First-principles data

1. O5TaV [#10], (001) plane strained biaxially by +1%: DFT (PBE) (remark: doubtful) conduction-band effective mass 1.45 m₀